Calculations on a (10-11)-oriented film of aluminum diboride (thickness ≈ 10 Å, Mn substituted for the outermost Al) with PBEsol+SOC yield an electron work function of 4.71 eV.
With PBEsol+DMFT, we obtain for the (110) surface of FeAuZn (P4/nmm) (8.3 Å film) a calculated electronic band gap of 0.00 eV.
Calculations on monoclinic Hf2ZrTaS8 (C2/m) with HSE06+D3(BJ) yield a calculated electronic band gap of 0.00 eV.
With PBEsol, we obtain for the orthorhombic IrBiS(100) surface (Pca2_1) (slab thickness = 6.1 Å) an E_vac − E_CBM of 4.39 eV.
With r²SCAN+D3(BJ), we obtain for hexagonal TaW3S2Se6 (P-6m2) an electronic density of states near the Fermi level (within about 0.4 eV) of 0.170 states/eV per atom.
With HISS+SOC, we obtain for the tetragonal WNi3(100) surface (I4/mmm) (slab thickness = 3.5 Å) an electronic density of states near the Fermi level (within about 0.2 eV) of 0.550 states/eV per atom.
Calculations on the neutral Ca self-interstitial in triclinic CaBiBS4 (P-1) (relative to the pure elements, supercell of 28 atoms) with HSE06+D3(BJ) (remark: doubtful: it includes the strain energy of another functional's geometry) yield a defect formation energy of -2.17 eV.
Calculations on a neutral vacancy on the Mg sublattice in monoclinic Mg2Ga3AlO8 (C2/m) (relative to the pure elements, supercell of 28 atoms) with r²SCAN+rVV10 yield a defect formation energy of 9.50 eV.
With vdW-DF, we obtain for substitutional Bi on the Mg site in AlB2-type magnesium diboride (P6/mmm) (12.5% Bi substitution) an electronic density of states near the Fermi level (within about 0.4 eV) of 0.219 states/eV per atom.
Calculations on Zn substituting for Cu in Ca2AuCu (P4/mmm) (1 in 8) with r2SCAN yield a substitution energy E_sub of -0.42 eV.
With LDA, we obtain for the hexagonal cobalt(0001) surface (P6/mmm) (slab thickness = 11.2 Å) an electronic density of states near the Fermi level (within about 0.2 eV) of 1.158 states/eV per atom, a spin polarization ratio near the Fermi energy of -48.00 %, a largest local magnetic moment (spin contribution) of 1.716 μB, a MAE per atom (> 0 for easy axis) of -0.083 meV atom⁻¹, a MAE per unit area of the film (positive for easy axis) of -1.443 mJ/m² and a μ_orb of the most magnetic element of 0.063 μB.
With AM05, we obtain for Ni substituting for Pt in Nb6PtAg (Pm-3) (1 in 4) an electronic density of states near the Fermi level (within about 0.4 eV) of 1.075 states/eV per atom.
With HSE06, we obtain for monoclinic CaMg5AlIn (C2/c) a cell volume per atom of 23.8 Å³ per atom.
Calculations on B2 NiMn (Pm-3m) with revTPSS yield a magnetization M of 2.26 μB per atom.
With r2SCAN, we obtain for the neutral Hg self-interstitial in orthorhombic Mg2HgZn2Te5 (Imm2) (30-atom host supercell) a calculated largest gap near EF of 1.225 eV and a calculated HOMO-LUMO energy gap ΔEHL of 1.225 eV.
With HSE06, we obtain for Pb substituting for Ga in Zn3GaO4 (I-42m) (1 in 4) an electronic density of states near the Fermi level (within about 0.4 eV) of 0.074 states/eV per atom.
With r2SCAN, we obtain for the monoclinic Rb2MoO2S2(001) surface (C2/c) (slab thickness = 4.2 Å) a specific surface energy of 0.16 J/m2.
With BEEF-vdW, we obtain for the cubic Nb2WMo(110) surface (Fm-3m) (slab thickness = 9.0 Å) an electronic density of states near the Fermi level (within about 0.2 eV) of 0.924 states/eV per atom.
Calculations on Zr substituting for Y in B2 YIn (Pm-3m) (1 in 16) with HSE06 (remark: doubtful: it includes the strain energy of another functional's geometry) yield a substitution energy E_sub of 1.05 eV.
With MACE-MPA-0 (machine-learned potential), we obtain for the orthorhombic Sr3GeO(001) surface (Pnma) (slab thickness = 14.1 Å) (remark: doubtful: the cell's symmetry or starting geometry may have kept it from a lower structure) a specific surface energy of 0.51 J/m2.
With r²SCAN+D3(BJ), we obtain for trigonal Ga7AlTe3Se5 (P3m1) an a-axis lattice constant of 3.878 angstrom and a lattice constant c of 32.86 angstrom.
Calculations on orthorhombic ScTi2N2 (Immm) with PET-MAD-S 1.6 (machine-learned potential) yield a bulk modulus B0 of 171 GPa.
With WC, we obtain for a (001)-oriented film of Fe4Al3 (~10 Å slab cut parallel to {100} of the cubic parent structure, with Ga occupying the outermost Al sites) an electronic density of states near the Fermi level (within about 0.2 eV) of 0.687 states/eV per atom, a spin polarization ratio near the Fermi energy of -18.17 % and a largest local magnetic moment (spin contribution) of 2.143 μB.
As measured, ZnSiP2 (I-42d) has a Debye temperature of 445.2 K (calorimetric, extrapolated to 0 K). With LDA, we obtain for chalcopyrite-type zinc silicon phosphide a c44 of 76.35 GPa, a polycrystalline Poisson's ratio ν (Hill average) of 0.248, a longitudinal sound speed in the polycrystalline material of 7.083 km s⁻¹, a vt (polycrystal) of 4.101 km s⁻¹ and an elastic Debye temperature θD of 514.1 K.
Calculations on the rhombohedral HfZr2MoC4(11-20) surface (R3m) (slab thickness = 8.1 Å) with N12 yield a calculated electronic band gap of 0.00 eV.
Calculations on substitutional Bi on the Ta site in trigonal HfZrTaS6 (P3m1) (1-in-4 replacement) with r²SCAN+rVV10 yield an a-axis lattice constant of 3.628 angstrom, a lattice constant c of 17.57 angstrom, an average distance from the impurity site to the 6 nearest atoms of 2.698 angstrom and a ΔV_atom/V_atom of 3.550 %.
With PBEsol, we obtain for the monoclinic In2Ga3P4As(010) surface (Cm) (slab thickness = 6.0 Å) an ionization potential of 5.21 eV.
With Stillinger-Weber (force field), we obtain for Cd4HgS3Se2 (R3m) (remark: without LO-TO splitting) a top zone-centre optical mode of 366 cm^-1.
With PBEsol, we obtain for cubic NbMnFeAl (F-43m) a ΔEf of -0.32 eV per atom.
With HSE06, we obtain for the monoclinic TaNb2W8(001) surface (C2/m) (slab thickness = 6.9 Å) an electron work function of 3.77 eV.
Calculations on substitutional Ba on the Sr site in tetragonal Sr2CaInN (P4/mmm) (1-in-12 replacement) with r²SCAN+SOC (remark: doubtful: it includes the strain energy of another functional's geometry) yield a substitution energy E_sub of 0.34 eV.
Calculations on substitutional Fe on the Ni site (site 1 of 3) in orthorhombic Y4RhNi3 (Pmm2) (1-in-12 replacement) with r2SCAN yield an a-axis lattice constant of 3.891 angstrom, a b-axis lattice constant of 4.031 angstrom, a lattice constant c of 10.51 angstrom, an average distance from the impurity site to the 2 nearest atoms of 2.310 angstrom and a ΔV_atom/V_atom of 0.993 %.